Calculated properties

amorphous Al2O3 with 7.2 F per nm², O atom (bonded to C, and to Al of the surface) of intact adsorbed hexafluoroacetylacetone (enol), coverage 0.90 per nm² by HSE06 ΔSCF on r2SCAN+rVV10 geometries (remark: not checked against measurements; one small patch, and a learned potential made the glass; the surface is metastable, as it has a lower form) => core-level O 1s binding-energy shift (relative to O bonded to C in gaseous Hhfac) 0.45 eV
H at the Σ7 (321)[-111] STGB of bcc W, solute concentration at the boundary of 1 atom/0.94 nm² by PBEsol (remark: only its sign in r2SCAN was checked against measurements) => Rice-Wang change in the work of separation per solute atom (negative if embrittling) (solute left where the cleavage finds it) -0.54 eV
Mo2C (Pbcn), interstitial Au by r2SCAN (remark: not checked against measurements) => solution energy (against bulk Au) 6.67 eV
Si₂Ge≡Si• defect at the SiO<sub>2</sub>/Si<sub>0.5</sub>Ge<sub>0.5</sub>(001) interface, Si<sub>0.5</sub>Ge<sub>0.5</sub> pseudomorphic to Si, 0.8 Å into the Si0.5Ge0.5 from interface 2, total charge 0, reaction: Si-H + H2O → Si-OH + H2 by r2SCAN+rVV10 (remark: one path at one site in one model; not checked against measurements) => energy of the initial state relative to the neutral passivated site alone and H2O in the gas 0.03 eV, energy of the transition state relative to the neutral passivated site alone and H2O in the gas 1.23 eV, energy of the final state relative to the neutral passivated site alone and H2O in the gas -0.15 eV
an O vacancy holding one H in amorphous In-Ga-Sn-Zn oxide (In:Ga:Sn:Zn = 2:1:1:2), mean over sites by r2SCAN (remark: a learned potential made the glass; not checked against measurements; leaves out levels buried in the valence band, so may be too shallow; some of its traps are shallow in r2SCAN, and may ionise in a larger cell) => filled Kohn-Sham defect level relative to the conduction band minimum (charge -1) -0.19 eV
hydroxylated monoclinic HfO<sub>2</sub>(-111) with 2.3 singly coordinated and 2.3 bridging OH groups per nm², one impact of a neutral 50 eV Ar atom, incident along the normal, aimed at a point 0.1 Å from the highest Hf atom, on a line that passes 1.78 Å from O 0.7 Å below the top and 0.10 Å from Hf 1.7 Å below the top, slab at 0 K, depths below the host's highest atom, negative above it by r2SCAN molecular dynamics (remark: the pseudopotentials make the closest collision's repulsion too high; the total energy wasn't well conserved; one trajectory, not a mean) => kinetic energy of the slab (at 26.7 fs) 23.06 eV, kinetic energy of the slab (at 34.1 fs) 25.47 eV, kinetic energy of the slab (at 40.5 fs) 24.01 eV, kinetic energy of the slab (at 46.9 fs) 22.71 eV, kinetic energy of the slab (at 87.4 fs) 11.70 eV, kinetic energy of the slab (at 451.8 fs) 10.11 eV
a-In-Ga-O (cation ratio In:Ga = 1:2), In atom (neighbours O at 2.03, 2.14, 2.16, 2.16, 2.20 and 2.34 Å; nearest metal Ga at 2.99 Å; 3.33 Å from the defect) at interstitial H (charge +1; as a hydroxyl; nearest metals Ga at 2.6 Å, Ga at 2.6 Å, Ga at 2.7 Å, Ga at 3.1 Å and In at 3.3 Å) by r2SCAN ΔSCF (remark: not checked against measurements; a learned potential made the glass; includes a lasting rearrangement of the glass; without the cell's charged background, about 0.2 eV higher per unit of positive charge) => core-level In 3d binding-energy shift (relative to its element's mean in the defect-free film) -0.22 eV
4H-SiC(0001), with one H on each top Si atom, gain peak (mostly the rock of CH3 bonded to N; the 2nd highest in wavenumber of 3 such) in the infrared difference spectrum (after less before, reacting groups only, field normal to the surface, 20 cm-1 line width) of the step Si-H* + Hf(NMe2)4 → Si-Hf(NMe2)3* + HNMe2, 1.0 nm² cell by r2SCAN+rVV10 (remark: the product may have lower forms) => harmonic wavenumber 1139 cm-1
amorphous 4:2:3 indium-gallium-zinc oxide, O atom (bonded to 1 In and 3 Zn; 2.91 Å from the defect) at interstitial H (charge -1; as H on metal; nearest metals Zn at 1.6 Å, In at 2.0 Å, Zn at 2.7 Å, Zn at 2.8 Å and Zn at 3.1 Å) by r2SCAN (remark: such values missed their lab check; a learned potential made the glass; usually not the lowest form at this charge; includes a lasting rearrangement of the glass) => quadrupole coupling C_Q of ¹⁷O 1.56 MHz, field-gradient asymmetry η 0.58
conversion of surface-bound cyclo[CCH<sub>2</sub>CH<sub>2</sub>CHCHCH<sub>2</sub>CHCH] to cyclo[CCH<sub>2</sub>CH<sub>2</sub>CHCCH<sub>2</sub>CHCH] by O adatoms, with OH* as co-product, on Rh(100) by RPBE//rev-vdW-DF2 (remark: not checked against measurements) => reaction energy (each species adsorbed separately) -0.31 eV
bare hexagonal La2O3(0001), band of the torsion of CH3 bonded to N (mixed with the skeletal bend at N bonded to two C and two La; one mode per cell) at the reacting site after the step SiMe3(NMe2) → SiMe3* + NMe2*, 1.2 nm² cell by PBEsol (remark: not checked against measurements; the product may have lower forms; less sure, as it couples to atoms that were held) => infrared intensity (per cell, field normal to the surface) 0.1 km/mol
Hf at the Σ3 (112)[1-10] symmetric tilt grain boundary in fcc Cu, one solute atom per 0.63 nm² by r2SCAN (remark: only its sign was checked against measurements) => Rice-Wang change in the work of separation per solute atom (negative if embrittling) (solute at its most stable site on either fracture surface) 0.34 eV, change in the work of separation per area (solute at its most stable site on either fracture surface) 0.09 J/m²
Si<sub>3</sub>Ge:Sb (P-4m2, [Sb] = 1.9×10²⁰ cm⁻³, 1.56% of Ge sites), atomically ordered alloy, regular array of charge-neutral dopants, local symmetry -42m, undoped lattice constants from r2SCAN by r2SCAN (remark: not checked against measurements) => mean nearest-neighbor distance of Sb 2.568 Å, displacement of Sb from the lattice site 0.00 Å, mean nearest-neighbor distance of the replaced atom in the undoped host 2.396 Å
cubic ZnS, nearest-neighbor Cl<sub>S</sub>–Na<sub>Zn</sub> pair, ground-state configuration in each charge state by HSE06 (remark: not checked against measurements) => relaxation volume (charge 0) 15.8 Å³, slope of the formation energy with tensile biaxial strain in the (001) plane (charge 0) -61 meV/%, slope of the formation energy with tensile strain under uniaxial stress along [110] (charge 0, minimum over orientations) -32 meV/%, slope of the formation energy with tensile strain under uniaxial stress along [110] (charge 0, maximum over orientations) -30 meV/%
hydroxylated wurtzite ZnO(0001), with 5.6 bridging OH per nm², Cl atom (in ClF2; bonded to 2 F, and to O of the surface) of reacted ClF3 (split into ClF2 (on O and Zn) and F (on Zn)), coverage 0.92 per nm² by r2SCAN on r2SCAN+rVV10 geometries (remark: the slab has an unscreened polarization field; other products may be lower; less sure, as electrons probably drifted into a level that the hole pulls down) => Bader charge of Cl (with the core hole, counting its charge) 0.99 e, adsorbate's gain of Bader electrons with the core hole (which overstates the charge transfer) 1.01
a single Pd adatom at an A step (with a square microfacet) of Ru(0001) by r2SCAN+rVV10 (remark: this method missed its lab check on barriers; the program warned about an electronic state; the slab's magnetism may be an artefact) => barrier for descending the step by exchange, from its upper edge 0.931 eV, Ehrlich-Schwoebel barrier by exchange (descent saddle less terrace saddle) 0.721 eV
ZrN (Fm-3m), Pd<sub>N</sub> center, Δμ<sub>i</sub> ≤ 0 and vacancy E<sub>f</sub> ≥ 0 as the only bounds on the rich limits, no limits from other compounds by optB86b-vdW on r2SCAN geometries (remark: not checked against measurements) => solution energy (Zr-rich, Pd from bulk Pd) 2.52 eV, solution energy (N-rich, Pd from bulk Pd) 5.34 eV
TiC (Fm-3m), I migration by the interstitial mechanism, at rest I takes a site of C and pushes that atom out, under 1 bar of I2, as if the solution stayed dilute and no compound formed by RPBE + harmonic transition-state theory on rescaled r2SCAN geometries and vibrations (remark: not checked against measurements; the small cell strains the interstitial, raising its energy; the small cell strains the saddle, raising its energy; a lower path may have been missed) => log10 of the permeability in atoms/(m s) (100 °C) -176.2, log10 of the permeability in atoms/(m s) (400 °C) -89.5, log10 of the permeability in atoms/(m s) (800 °C) -49.3
gaseous LuI3, name: lutetium triiodide by binary-encounter-Bethe (BEB) theory on G0W0 levels//ωB97X-D3(BJ) (remark: not checked against measurements) => total electron-impact ionization cross section at 10 eV 0.0533 Å², total electron-impact ionization cross section at 12 eV 2.35 Å², total electron-impact ionization cross section at 15 eV 6.54 Å², total electron-impact ionization cross section at 20 eV 11.6 Å², total electron-impact ionization cross section at 30 eV 17.3 Å², total electron-impact ionization cross section at 50 eV 20.4 Å²
Au(100) slab, initially bare, with S surface coverage of 8.9 atoms per square nanometre, 1.34 nm^2 surface supercell by r2SCAN+rVV10 (remark: a rebuilt layer, which a real surface needn't reach) => number of broken back bonds in the cell 40
Si, nearest-neighbor Se<sub>Si</sub>–Zn<sub>Si</sub> pair, charge +1, spin 1/2, about Cs symmetry, nucleus: Si with 4 Si at 2.36 to 2.37 Å, 3.82 Å from the atom with the most spin, mean of 2 alike by PBEsol on HSE06 geometries (remark: probably depends on the cell's size; the isotropic part lacks core polarization) => isotropic ²⁹Si hyperfine coupling a -6.23 MHz, axial ²⁹Si hyperfine coupling b (A∥ = a + 2b) -3.27 MHz
(0001)-oriented AlN surface (P6<sub>3</sub>mc), structure: wurtzite, slab: 19.9 Å, cut: stepped, surface cell: 6.21 × 6.21 Å, cell angle: 60°, site: N on one of the two faces, depth below the outermost atom: 0.83 Å by r2SCAN (remark: may depend on the slab's thickness) => Bader charge -2.37 e, shortest N-Al distance 1.862 Å
OH-terminated α-cristobalite SiO<sub>2</sub>(101) with 4.9 single Si-OH groups per nm², band of the O-H stretch of weakly hydrogen-bonded OH bonded to Si (the 2nd highest in wavenumber of 3 such; one mode per cell) at the reacting site after the step O-H* + HfI4 → O-HfI3* + HI, supercell cross-section 1.6 nm² by r2SCAN+rVV10 (remark: such values missed their lab check in r2SCAN+rVV10; the product may have lower forms) => harmonic wavenumber 3713 cm-1, harmonic wavenumber with D in place of H 2704 cm-1
the reaction CH3CCHCCH2* → CH3CCHCCH* + H* on Al-terminated Ni2Al3(10-11) by rev-vdW-DF2 (remark: not checked against measurements) => reaction energy (each species adsorbed separately) -0.05 eV
Ti2AlC (P63/mmc), He trapped at a vacancy of C, He next to 3 Ti by r2SCAN+rVV10 on rescaled r2SCAN geometries (remark: not checked against measurements) => binding energy of interstitial He to the vacancy (positive if they attract, without zero-point energy) 0.19 eV, binding energy of interstitial He to the vacancy (positive if they attract, with zero-point energy from r2SCAN) 0.17 eV
vitreous Hf<sub>2</sub>Si<sub>2</sub>O<sub>5</sub>N<sub>2</sub>, reaction Si-N + HBr → Si-Br + H-N of one molecule with one Si-N bond, at one 1.75 Å bond picked for a low transition state and as typical, with the attacked Si bonded to 2 O and 2 N, and the leaving N to 3 Si at angles of 110° and 120° to the bond by PBE0-D3(BJ) on r2SCAN+rVV10 geometries (remark: barely checked against measurements; a learned potential made the glass; other bonds change too; probably about 0.2 eV too low, to judge by coupled cluster on molecules; the search is unsure in glasses with a metal; includes the molecule's move from another atom, where it may react more easily; the attacked bond doesn't fully break; a higher saddle may lie on the way) => activation barrier (from the molecule's lowest state beside the bond) 0.40 eV
(111) surface of germanium with every outermost atom terminated by a single hydrogen atom, etch step (*Ge)2Ge(OH)2 + HF(g) → (*Ge)GeF(OH)2 + *GeH (HF breaking the Ge-Ge back bond; once the site has reacted with 1 H2O), supercell cross-section 1.25 nm² by HSE06-D3(BJ)//r2SCAN+rVV10 (remark: not checked against measurements) => adsorption energy before reaction (negative if bound) -0.58 eV, reaction energy (from the separated reactants to the product) 0.04 eV, reaction energy (from the separated reactants to the product, at the best site found) -0.02 eV
amorphous In-Zn oxide (In:Zn = 1:3), Zn atom (bonded to 4 O; 3.36 Å from the defect) at an O vacancy holding one H (charge +1; as H on metal; the missing O was bonded to 4 Zn; nearest metals Zn at 1.9 Å, Zn at 2.0 Å, Zn at 2.1 Å, Zn at 2.7 Å and Zn at 3.4 Å) by r2SCAN (remark: such values missed their lab check; a learned potential made the glass) => quadrupole coupling C_Q of ⁶⁷Zn 31.4 MHz, field-gradient asymmetry η 0.71
AlAs, V<sub>Al</sub> center, total spin moment of 2 μB in the +1 charge state and 3 μB in the 0 charge state, with a metastable structure in the +1 charge state by r2SCAN (remark: the same atoms are lower as another defect; may be a broken-symmetry spin state; the spin is unsure; one charge would lose its carrier to a band; this method missed its lab check) => transition level above valence band (+1/0) -0.13 eV, transition level below conduction band (+1/0) 1.94 eV
reaction TiCl4* + H* → TiCl3* + HCl* on Al-terminated γ-TiAl(110) precovered with 8.8 H per nm², cell cross-section 1.37 nm^2 by RPBE//rev-vdW-DF2 (remark: the barrier may be too high, as the path starts above the reactants' lowest state; the layer rearranges into a higher form than its reference, and a lower one may exist; only an estimate, as no saddle converged) => activation barrier from the separately adsorbed reactants 2.53 eV, energy of the transition state less that on the clean surface, both relative to the gas 0.54 eV
amorphous In-Zn oxide (In:Zn = 1:2), O atom (bonded to 1 In and 4 Zn; 3.18 Å from the defect) at an O vacancy (charge +2; the missing O was bonded to 2 In and 2 Zn; nearest metals In at 2.2 Å, Zn at 2.2 Å, In at 2.3 Å, Zn at 2.8 Å and Zn at 3.4 Å) by LAK on r2SCAN geometries (remark: such values missed their lab check; a learned potential made the glass) => quadrupole coupling C_Q of ¹⁷O -1.69 MHz
a-Ga-Zn-O (cation ratio Ga:Zn = 5:1), O atom (bonded to 2 Ga and 1 Zn; 3.15 Å from the defect) at an O vacancy holding one H (charge +1; as H on metal; the missing O was bonded to 3 Ga; nearest metals Ga at 1.7 Å, Ga at 2.3 Å, Ga at 2.5 Å, Ga at 2.9 Å and Ga at 3.3 Å) by LAK on r2SCAN geometries (remark: such values missed their lab check; a learned potential made the glass) => quadrupole coupling C_Q of ¹⁷O 4.91 MHz